When RbSbSeTe [R3m] is calculated with HSE (remark: doubtful), the hole mass (harmonic mean over directions) is 0.754 m_e.